Calculated properties

third transition state in the aqueous cleavage of the Si-O bond of Si(OH)3-OAs(OH)2 (a cluster model of arsenic-doped oxide) by HF with H3O⁺, 3 further explicit waters, etchant at 1 mol/L, its parts already together, associative path; at this point: H transfer; ωB97M-V/SMD//B3LYP-D4; Wiberg bond order (WBO) of the silicon–oxygen bond to the leaving group: 0.49; IAO charge on the central Si atom: 1.91 e; net atomic charge of the leaving O from IAO population analysis: -0.85 e
third transition state in the aqueous cleavage of the Si-O bond of Si(NH2)(OH)2-OSiH3 (a cluster model of silicon oxynitride) by acid hydrolysis with H3O⁺, 3 further explicit waters, etchant at 1 mol/L, associative path; at this point: H transfer; ωB97M-V/SMD//B3LYP-D4; Wiberg bond order (WBO) of the silicon–oxygen bond to the leaving group: 0.44; IAO charge on the central Si atom: 1.86 e; net atomic charge of the leaving O from IAO population analysis: -0.90 e
transition state in the aqueous cleavage of the Si-O bond of Si(OSiH3)2(CH3)-OSiH3 (a cluster model of a low-k organosilicate) by acetic acid, 3 further explicit waters, etchant at 1 mol/L, direct path with no adduct; at this point: Si-O forms, Si-O breaks and 4 H transfers; ωB97M-V/SMD//B3LYP-D4; Wiberg bond order (WBO) of the silicon–oxygen bond to the leaving group: 0.52; IAO charge on the central Si atom: 1.75 e; net atomic charge of the leaving O from IAO population analysis: -0.99 e; Wiberg index of the developing Si···O bond: 0.35
TS2 for Si–O bond cleavage in Si(OH)3-OSi(OH)3 (SiO2 cluster model) by aqueous OH⁻, 4 further explicit waters, etchant at 1 mol/L, associative path; at this point: Si-O breaks; ωB97M-V/SMD//B3LYP-D4; Wiberg bond order (WBO) of the silicon–oxygen bond to the leaving group: 0.27; IAO charge on the central Si atom: 1.88 e; net atomic charge of the leaving O from IAO population analysis: -1.05 e
the second intermediate in the aqueous cleavage of the Si-O bond of Si(OSiH3)(OH)F-OSiH3 (a cluster model of SiO2) by HF, 3 further explicit waters, etchant at 1 mol/L, associative path; at this point: adduct; ωB97M-V/SMD//B3LYP-D4; Wiberg bond order (WBO) of the silicon–oxygen bond to the leaving group: 0.41; IAO charge on the central Si atom: 1.98 e; net atomic charge of the leaving O from IAO population analysis: -0.85 e
intermediate in the aqueous cleavage of the Si-O bond of Si(OH)3-OPO(OH)2 (a cluster model of phosphosilicate glass) by F⁻, 3 further explicit waters, etchant at 1 mol/L, associative path; at this point: adduct; ωB97M-V/SMD//B3LYP-D4; Wiberg bond order (WBO) of the silicon–oxygen bond to the leaving group: 0.48; IAO charge on the central Si atom: 1.91 e; net atomic charge of the leaving O from IAO population analysis: -1.00 e; Si-F WBO (newly formed bond): 0.49
third intermediate in the aqueous cleavage of the Si-O bond of SiF3-OSiH3 (a cluster model of SiO2) by F⁻ with NH4⁺, 3 further explicit waters, etchant at 1 mol/L, its parts already together, associative path; at this point: adduct; ωB97M-V/SMD//B3LYP-D4; Wiberg bond order (WBO) of the silicon–oxygen bond to the leaving group: 0.35; IAO charge on the central Si atom: 1.97 e; net atomic charge of the leaving O from IAO population analysis: -0.84 e
the third transition state in the aqueous cleavage of the Si-O bond of Si(OH)3-OCH3 (a cluster model of deposited SiO2) by HF, 3 further explicit waters, etchant at 1 mol/L, associative path; at this point: Si-O breaks; ωB97M-V/SMD//B3LYP-D4; Wiberg bond order (WBO) of the silicon–oxygen bond to the leaving group: 0.24; IAO charge on the central Si atom: 1.95 e; net atomic charge of the leaving O from IAO population analysis: -0.59 e
third transition state in the aqueous cleavage of the Si-O bond of Si(NH2)(OH)2-OSiH3 (a cluster model of silicon oxynitride) by water (helped by H3PO4), 3 further explicit waters, etchant at 1 mol/L, associative path; at this point: H transfer; ωB97M-V/SMD//B3LYP-D4; Wiberg bond order (WBO) of the silicon–oxygen bond to the leaving group: 0.44; IAO charge on the central Si atom: 1.85 e; net atomic charge of the leaving O from IAO population analysis: -0.89 e
first intermediate in the aqueous cleavage of the Si-O bond of Si(OH)3-OSi(OH)3 (a cluster model of SiO2) by HF with HCl, 3 further explicit waters, etchant at 1 mol/L, its parts already together, associative path; at this point: adduct; ωB97M-V/SMD//B3LYP-D4; Wiberg bond order (WBO) of the silicon–oxygen bond to the leaving group: 0.56; IAO charge on the central Si atom: 1.93 e; net atomic charge of the leaving O from IAO population analysis: -1.04 e; Si-F WBO (newly formed bond): 0.48
third intermediate in the aqueous cleavage of the Si-O bond of Si(OH)3-OSn(OH)3 (a cluster model of a silicate of Sn) by H3PO4, 3 further explicit waters, etchant at 1 mol/L, associative path; at this point: adduct; ωB97M-V/SMD//B3LYP-D4; Wiberg bond order (WBO) of the silicon–oxygen bond to the leaving group: 0.61; IAO charge on the central Si atom: 1.89 e; net atomic charge of the leaving O from IAO population analysis: -0.85 e
first transition state for Si–O bond cleavage in SiF3-OSiH3 (SiO2 cluster model) by H3PO4 in water, 3 further explicit waters, etchant at 1 mol/L, associative path; at this point: Si-O forms; ωB97M-V/SMD//B3LYP-D4; Wiberg bond order (WBO) of the silicon–oxygen bond to the leaving group: 0.77; IAO charge on the central Si atom: 2.07 e; net atomic charge of the leaving O from IAO population analysis: -1.02 e; Wiberg index of the developing Si···O bond: 0.22
first intermediate in the aqueous cleavage of the Si-O bond of Si(OH)F2-OSiH3 (a cluster model of SiO2) by F⁻, 3 further explicit waters, etchant at 1 mol/L, associative path; at this point: adduct; ωB97M-V/SMD//B3LYP-D4; Wiberg bond order (WBO) of the silicon–oxygen bond to the leaving group: 0.64; IAO charge on the central Si atom: 1.99 e; net atomic charge of the leaving O from IAO population analysis: -1.01 e
second transition state in the aqueous cleavage of the Si-O bond of SiF3-OSiH3 (a cluster model of SiO2) by water (helped by ethylenediamine), 3 further explicit waters, etchant at 1 mol/L, associative path; at this point: Si-O forms and H transfer; ωB97M-V/SMD//B3LYP-D4; Wiberg bond order (WBO) of the silicon–oxygen bond to the leaving group: 0.58; IAO charge on the central Si atom: 1.98 e; net atomic charge of the leaving O from IAO population analysis: -1.02 e; Wiberg index of the developing Si···O bond: 0.07
second transition state in the aqueous cleavage of the Si-O bond of Si(CH3)(OH)2-OSiH3 (a cluster model of a low-k organosilicate) by water (helped by H2SO4), 3 further explicit waters, etchant at 1 mol/L, its parts already together, associative path; at this point: H transfer; ωB97M-V/SMD//B3LYP-D4; Wiberg bond order (WBO) of the silicon–oxygen bond to the leaving group: 0.45; IAO charge on the central Si atom: 1.78 e; net atomic charge of the leaving O from IAO population analysis: -0.92 e
first intermediate in the cleavage of the Si–O bond of the SiO2 cluster model SiF3-OSiH3 by HCl in aqueous solution, 3 further explicit waters, etchant at 1 mol/L, its parts already together, associative path; at this point: adduct; ωB97M-V/SMD//B3LYP-D4; Wiberg bond order (WBO) of the silicon–oxygen bond to the leaving group: 0.71; IAO charge on the central Si atom: 2.04 e; net atomic charge of the leaving O from IAO population analysis: -1.03 e
second intermediate in the aqueous cleavage of the Si-O bond of Si(OH)3-OAs(OH)2 (a cluster model of arsenic-doped oxide) by water, 3 further explicit waters, in pure water, associative path; at this point: adduct; ωB97M-V/SMD//B3LYP-D4; Wiberg bond order (WBO) of the silicon–oxygen bond to the leaving group: 0.55; IAO charge on the central Si atom: 1.84 e; net atomic charge of the leaving O from IAO population analysis: -0.96 e
the fourth transition state in the aqueous cleavage of the Si-O bond of Si(OH)F2-OSiH3 (a cluster model of SiO2) by water (helped by HF), 3 further explicit waters, etchant at 1 mol/L, associative path; at this point: Si-O breaks; ωB97M-V/SMD//B3LYP-D4; Wiberg bond order (WBO) of the silicon–oxygen bond to the leaving group: 0.23; IAO charge on the central Si atom: 2.01 e; net atomic charge of the leaving O from IAO population analysis: -0.88 e
third transition state in the aqueous cleavage of the Si-O bond of Si(CH=CH2)(OH)2-OSiH3 (a cluster model of a low-k film or a silane's monolayer) by H3PO4, 3 further explicit waters, etchant at 1 mol/L, associative path; at this point: Si-O breaks; ωB97M-V/SMD//B3LYP-D4; Wiberg bond order (WBO) of the silicon–oxygen bond to the leaving group: 0.19; IAO charge on the central Si atom: 1.77 e; net atomic charge of the leaving O from IAO population analysis: -0.87 e
third transition state in the aqueous cleavage of the Si-O bond of SiF3-OSi(OH)2F (a cluster model of SiO2) by F⁻, 3 further explicit waters, etchant at 1 mol/L, associative path; at this point: Si-O breaks and 2 H transfers; ωB97M-V/SMD//B3LYP-D4; Wiberg bond order (WBO) of the silicon–oxygen bond to the leaving group: 0.41; IAO charge on the central Si atom: 1.97 e; net atomic charge of the leaving O from IAO population analysis: -0.94 e
second transition state in the aqueous cleavage of the Si-O bond of SiH-O at a corner of the cage Si4O6, whose other corners bear H (a cluster model of hydrogen silsesquioxane) by F⁻, 3 further explicit waters, etchant at 1 mol/L, associative path; at this point: Si-O breaks; ωB97M-V/SMD//B3LYP-D4; Wiberg bond order (WBO) of the silicon–oxygen bond to the leaving group: 0.25; IAO charge on the central Si atom: 1.66 e; net atomic charge of the leaving O from IAO population analysis: -1.02 e
second transition state in the aqueous cleavage of the Si-O bond of SiF3-OGe(OH)3 (a cluster model of SiGe's oxide) by OH⁻, 3 further explicit waters, etchant at 1 mol/L, associative path; at this point: Si-O forms; ωB97M-V/SMD//B3LYP-D4; Wiberg bond order (WBO) of the silicon–oxygen bond to the leaving group: 0.59; IAO charge on the central Si atom: 1.98 e; net atomic charge of the leaving O from IAO population analysis: -0.97 e; Wiberg index of the developing Si···O bond: 0.08
first transition state in the aqueous cleavage of the Si-O bond of Si(CH3)-O at a corner of the cage Si4O6, whose other corners bear H (a cluster model of a low-k organosilicate) by OH⁻, 3 further explicit waters, etchant at 1 mol/L, associative path; at this point: Si-O forms; ωB97M-V/SMD//B3LYP-D4; Wiberg bond order (WBO) of the silicon–oxygen bond to the leaving group: 0.66; IAO charge on the central Si atom: 1.78 e; net atomic charge of the leaving O from IAO population analysis: -1.02 e; Wiberg index of the developing Si···O bond: 0.08
the fourth transition state in the aqueous cleavage of the Si-O bond of SiF3-OSi(OSiH3)3 (a cluster model of SiO2) by F⁻, 3 further explicit waters, etchant at 1 mol/L, associative path; at this point: Si-O breaks; ωB97M-V/SMD//B3LYP-D4; Wiberg bond order (WBO) of the silicon–oxygen bond to the leaving group: 0.06; IAO charge on the central Si atom: 2.03 e; net atomic charge of the leaving O from IAO population analysis: -0.90 e
second intermediate in the aqueous cleavage of the Si-O bond of Si(CH2SiH3)(OH)2-OSiH3 (a cluster model of a low-k film or a silane's monolayer) by HF with H3O⁺, 3 further explicit waters, etchant at 1 mol/L, its parts already together, associative path; at this point: adduct; ωB97M-V/SMD//B3LYP-D4; Wiberg bond order (WBO) of the silicon–oxygen bond to the leaving group: 0.69; IAO charge on the central Si atom: 1.83 e; net atomic charge of the leaving O from IAO population analysis: -1.02 e; Si-F WBO (newly formed bond): 0.51
3rd TS for Si-O cleavage with HF2⁻(aq) as the etching species and the Si(OSiH3)2(OH)-OSiH3 cluster standing in for SiO2, 3 further explicit waters, etchant at 1 mol/L, associative path; at this point: Si-O breaks; ωB97M-V/SMD//B3LYP-D4; Wiberg bond order (WBO) of the silicon–oxygen bond to the leaving group: 0.23; IAO charge on the central Si atom: 1.94 e; net atomic charge of the leaving O from IAO population analysis: -0.88 e
first intermediate in the aqueous cleavage of the Si-O bond of Si(OSiH3)2(NH2)-OSiH3 (a cluster model of silicon oxynitride) by H3PO4, 3 further explicit waters, etchant at 1 mol/L, associative path; at this point: adduct; ωB97M-V/SMD//B3LYP-D4; Wiberg bond order (WBO) of the silicon–oxygen bond to the leaving group: 0.70; IAO charge on the central Si atom: 1.87 e; net atomic charge of the leaving O from IAO population analysis: -1.02 e
intermediate in the aqueous cleavage of the Si-O bond of Si(CH3)(OH)2-OSiH3 (a cluster model of a low-k organosilicate) by NH2O⁻, 3 further explicit waters, etchant at 1 mol/L, associative path; at this point: adduct; ωB97M-V/SMD//B3LYP-D4; Wiberg bond order (WBO) of the silicon–oxygen bond to the leaving group: 0.54; IAO charge on the central Si atom: 1.77 e; net atomic charge of the leaving O from IAO population analysis: -1.05 e
first transition state in the aqueous cleavage of the Si-O bond of Si((CH2)3NH2)(OH)2-OSiH3 (a cluster model of a low-k film or a silane's monolayer) by OH⁻, 3 further explicit waters, etchant at 1 mol/L, associative path; at this point: Si-O forms; ωB97M-V/SMD//B3LYP-D4; Wiberg bond order (WBO) of the silicon–oxygen bond to the leaving group: 0.63; IAO charge on the central Si atom: 1.77 e; net atomic charge of the leaving O from IAO population analysis: -1.03 e; Wiberg index of the developing Si···O bond: 0.21
first intermediate in the aqueous cleavage of the Si-O bond of Si(NHSiH3)2(OH)-OSiH3 (a cluster model of silicon oxynitride) by water (helped by H3PO4), 3 further explicit waters, etchant at 1 mol/L, associative path; at this point: adduct; ωB97M-V/SMD//B3LYP-D4; Wiberg bond order (WBO) of the silicon–oxygen bond to the leaving group: 0.67; IAO charge on the central Si atom: 1.80 e; net atomic charge of the leaving O from IAO population analysis: -1.01 e
first intermediate in the aqueous cleavage of the Si-O bond of SiF3-OSi(CH3)3 (a cluster model of a silylated oxide or low-k film) by water, 3 further explicit waters, in pure water, associative path; at this point: adduct; ωB97M-V/SMD//B3LYP-D4; Wiberg bond order (WBO) of the silicon–oxygen bond to the leaving group: 0.64; IAO charge on the central Si atom: 1.96 e; net atomic charge of the leaving O from IAO population analysis: -1.03 e
the transition state in the aqueous cleavage of the Si-O bond of Si(CH3)3-OSi(OH)3 (a cluster model of a silylated oxide or low-k film) by water (helped by HF), 3 further explicit waters, etchant at 1 mol/L, direct path with no adduct; at this point: Si-O forms, Si-O breaks and H transfer; ωB97M-V/SMD//B3LYP-D4; Wiberg bond order (WBO) of the silicon–oxygen bond to the leaving group: 0.18; IAO charge on the central Si atom: 1.52 e; net atomic charge of the leaving O from IAO population analysis: -0.90 e; Wiberg index of the developing Si···O bond: 0.43